Computed values

Task: estimate the DFT-r2SCAN result for Hf8C2N3 (space group C2/m).
Answer: shear modulus μ 112 GPa, Young's modulus (Y) 283 GPa, Poisson coefficient 0.27, mass per unit volume 13.1 g/cm^3, bulk modulus 201 GPa and universal anisotropy index A^U 0.19

Q: What does DFT-r2SCAN give for AuRhS₂ (space group R-3m, #166)?
A: The shear modulus μ is 36.4 GPa, the Young's modulus (Y) is 98.8 GPa, the Poisson coefficient is 0.36, the mass per unit volume is 7.96 g/cm^3, the bulk modulus is 107 GPa and the universal anisotropy index A^U is 2.0.

Q: What does DFT-r2SCAN give for Y₃RhPt₂Zn₂In (space group Amm2, #38)?
A: The shear modulus μ is 31.4 GPa, the Young's modulus (Y) is 85.9 GPa, the Poisson coefficient is 0.37, the mass per unit volume is 9.25 g/cm^3, the bulk modulus is 108 GPa and the universal anisotropy index A^U is 0.62.

Q: What does DFT-r2SCAN give for YPtAl₄Ge₂ (space group R-3m, #166)?
A: The shear modulus μ is 59.6 GPa, the Young's modulus (Y) is 148 GPa, the Poisson coefficient is 0.24, the mass per unit volume is 5.73 g/cm^3, the bulk modulus is 95.6 GPa and the universal anisotropy index A^U is 0.20.

Task: estimate the r2SCAN+rVV10 result for C₁₀H₈CoN₆O₄S₂ (space group P-1, #2).
Answer: shear modulus μ 8.6 GPa, Young's modulus (Y) 22.6 GPa, Poisson coefficient 0.31, mass per unit volume 1.97 g/cm^3, bulk modulus 18.8 GPa and universal anisotropy index A^U 2.0

Q: What does DFT-r2SCAN give for Sc₃Fe₂Ge₄ (space group P-1, #2)?
A: The shear modulus μ is 58.2 GPa, the Young's modulus (Y) is 146 GPa, the Poisson coefficient is 0.25, the mass per unit volume is 5.77 g/cm^3, the bulk modulus is 97.9 GPa and the universal anisotropy index A^U is 0.95.

Q: What does r2SCAN+U give for CaTi2O4 (space group Pmmn)?
A: The shear modulus μ is 64.5 GPa, the Young's modulus (Y) is 165 GPa, the Poisson coefficient is 0.28, the mass per unit volume is 3.79 g/cm^3, the bulk modulus is 125 GPa and the universal anisotropy index A^U is 0.90.

Q: What does DFT-r2SCAN give for CoNi3Ge4 (space group Pm)?
A: The shear modulus μ is 74.9 GPa, the Young's modulus (Y) is 194 GPa, the Poisson coefficient is 0.29, the mass per unit volume is 8.29 g/cm^3, the bulk modulus is 156 GPa and the universal anisotropy index A^U is 1.7.

Q: What does r2SCAN+rVV10 give for C₁₄H₁₄O₂S₂ (space group P-1, #2)?
A: The shear modulus μ is 4.8 GPa, the Young's modulus (Y) is 12.8 GPa, the Poisson coefficient is 0.33, the mass per unit volume is 1.49 g/cm^3, the bulk modulus is 11.5 GPa and the universal anisotropy index A^U is 9.6.

Q: What does DFT-r2SCAN give for MnPdS₂ (space group R-3m, #166)?
A: The shear modulus μ is 29.0 GPa, the Young's modulus (Y) is 76.5 GPa, the Poisson coefficient is 0.32, the mass per unit volume is 5.29 g/cm^3, the bulk modulus is 58.9 GPa and the universal anisotropy index A^U is 3.7.

Task: estimate the r2SCAN+rVV10 result for C₂₂H₁₈Ag₄N₄O₈ (space group P-1, #2).
Answer: shear modulus μ 11.2 GPa, Young's modulus (Y) 30.4 GPa, Poisson coefficient 0.36, mass per unit volume 2.78 g/cm^3, bulk modulus 28.1 GPa and universal anisotropy index A^U 3.4

Q: What does r2SCAN+rVV10 give for potassium thiotellurite (space group P2₁/c, #14)?
A: The shear modulus μ is 8.8 GPa, the Young's modulus (Y) is 22.2 GPa, the Poisson coefficient is 0.26, the mass per unit volume is 2.71 g/cm^3, the bulk modulus is 14.6 GPa and the universal anisotropy index A^U is 1.4.

Task: estimate the DFT-r2SCAN result for VCo₂B₄ (space group Immm, #71).
Answer: shear modulus μ 212 GPa, Young's modulus (Y) 519 GPa, Poisson coefficient 0.22, mass per unit volume 6.55 g/cm^3, bulk modulus 309 GPa and universal anisotropy index A^U 0.07

Q: What does DFT-r2SCAN give for Cr3CoB3 (space group Cmcm)?
A: The shear modulus μ is 190 GPa, the Young's modulus (Y) is 443 GPa, the Poisson coefficient is 0.17, the mass per unit volume is 6.76 g/cm^3, the bulk modulus is 216 GPa and the universal anisotropy index A^U is 0.57.

Q: What does DFT-r2SCAN give for YTi₂Pt₉ (space group P4/mmm, #123)?
A: The shear modulus μ is 100 GPa, the Young's modulus (Y) is 263 GPa, the Poisson coefficient is 0.31, the mass per unit volume is 17 g/cm^3, the bulk modulus is 229 GPa and the universal anisotropy index A^U is 0.32.

Task: estimate the r2SCAN+rVV10 result for Ca₅LaTe₆ (space group C2/m, #12).
Answer: shear modulus μ 27.4 GPa, Young's modulus (Y) 68.2 GPa, Poisson coefficient 0.24, mass per unit volume 4.76 g/cm^3, bulk modulus 44.4 GPa and universal anisotropy index A^U 1.0

Q: What does DFT-r2SCAN give for Sc2Ir5P2 (space group P4/mmm)?
A: The shear modulus μ is 126 GPa, the Young's modulus (Y) is 321 GPa, the Poisson coefficient is 0.27, the mass per unit volume is 13.7 g/cm^3, the bulk modulus is 234 GPa and the universal anisotropy index A^U is 0.04.

Q: What does DFT-r2SCAN give for V₄GaC₂ (space group Cmcm, #63)?
A: The shear modulus μ is 118 GPa, the Young's modulus (Y) is 301 GPa, the Poisson coefficient is 0.27, the mass per unit volume is 6.31 g/cm^3, the bulk modulus is 217 GPa and the universal anisotropy index A^U is 0.65.

Q: What does DFT-r2SCAN give for Sc₃Mg₃PdGe₂ (space group P-62m, #189)?
A: The shear modulus μ is 55.5 GPa, the Young's modulus (Y) is 136 GPa, the Poisson coefficient is 0.23, the mass per unit volume is 4.41 g/cm^3, the bulk modulus is 83.0 GPa and the universal anisotropy index A^U is 0.41.

Q: What does DFT-r2SCAN give for BaPt₃Ag₂ (space group P6/mmm, #191)?
A: The shear modulus μ is 51.8 GPa, the Young's modulus (Y) is 136 GPa, the Poisson coefficient is 0.32, the mass per unit volume is 12.9 g/cm^3, the bulk modulus is 123 GPa and the universal anisotropy index A^U is 0.14.

Task: estimate the r2SCAN+rVV10 result for BiCuSe₂ (space group Pnma, #62).
Answer: shear modulus μ 21.0 GPa, Young's modulus (Y) 55.5 GPa, Poisson coefficient 0.32, mass per unit volume 7.28 g/cm^3, bulk modulus 51.2 GPa and universal anisotropy index A^U 0.29

Task: estimate the DFT-r2SCAN result for CeOs₂B₂ (space group Fddd, #70).
Answer: shear modulus μ 58.3 GPa, Poisson coefficient 0.35, mass per unit volume 12.1 g/cm^3, bulk modulus 169 GPa, universal anisotropy index A^U 0.96 and B/G 2.97

Task: estimate the DFT-r2SCAN result for Au₂Ga₂Al (space group P6₃/mmc, #194).
Answer: shear modulus μ 27.7 GPa, Young's modulus (Y) 76.5 GPa, Poisson coefficient 0.38, mass per unit volume 10 g/cm^3, bulk modulus 104 GPa and universal anisotropy index A^U 5.1

Task: estimate the DFT-r2SCAN result for LiTb₅Sn₃ (space group P6₃/mcm, #193).
Answer: shear modulus μ 34.6 GPa, Young's modulus (Y) 87.5 GPa, Poisson coefficient 0.26, mass per unit volume 7.96 g/cm^3, bulk modulus 61.4 GPa and universal anisotropy index A^U 0.08

Task: estimate the DFT-r2SCAN result for BaAl₂TeO₆ (space group C2/c, #15).
Answer: shear modulus μ 41.0 GPa, Young's modulus (Y) 102 GPa, Poisson coefficient 0.24, mass per unit volume 4.61 g/cm^3, bulk modulus 61.3 GPa and universal anisotropy index A^U 1.8

Q: What does DFT-r2SCAN give for Ca₂Pd₆GeB (space group R-3m, #166)?
A: The shear modulus μ is 38.8 GPa, the Young's modulus (Y) is 105 GPa, the Poisson coefficient is 0.35, the mass per unit volume is 7.57 g/cm^3, the bulk modulus is 116 GPa and the universal anisotropy index A^U is 0.81.

Task: estimate the DFT-r2SCAN result for TiCrAlC (space group P6₃mc, #186).
Answer: shear modulus μ 122 GPa, Young's modulus (Y) 282 GPa, Poisson coefficient 0.16, mass per unit volume 4.62 g/cm^3, bulk modulus 136 GPa and universal anisotropy index A^U 0.04

Q: What does DFT-r2SCAN give for BaPd(SeO₃)₂ (space group C2/c, #15)?
A: The shear modulus μ is 13.6 GPa, the Young's modulus (Y) is 36.9 GPa, the Poisson coefficient is 0.35, the mass per unit volume is 4.78 g/cm^3, the bulk modulus is 35.5 GPa and the universal anisotropy index A^U is 4.3.

Q: What does DFT-r2SCAN give for Mg₂Cu₂Ga (space group Immm, #71)?
A: The shear modulus μ is 39.9 GPa, the Young's modulus (Y) is 103 GPa, the Poisson coefficient is 0.29, the mass per unit volume is 5.07 g/cm^3, the bulk modulus is 77.4 GPa and the universal anisotropy index A^U is 0.75.

Q: What does DFT-r2SCAN give for Cu₂OSe (space group Cmcm, #63)?
A: The shear modulus μ is 17.2 GPa, the Young's modulus (Y) is 48.6 GPa, the Poisson coefficient is 0.42, the mass per unit volume is 6.65 g/cm^3, the bulk modulus is 92.6 GPa and the universal anisotropy index A^U is 2.4.

Task: estimate the DFT-r2SCAN result for Zr₄CoGa₃ (space group Pmm2, #25).
Answer: shear modulus μ 61.5 GPa, Young's modulus (Y) 158 GPa, Poisson coefficient 0.28, mass per unit volume 7.06 g/cm^3, bulk modulus 121 GPa and universal anisotropy index A^U 2.1

Q: What does DFT-r2SCAN give for Sr8Ag (space group I4/mmm)?
A: The shear modulus μ is 6.8 GPa, the Young's modulus (Y) is 17.1 GPa, the Poisson coefficient is 0.26, the mass per unit volume is 3.02 g/cm^3, the bulk modulus is 11.5 GPa and the universal anisotropy index A^U is 2.2.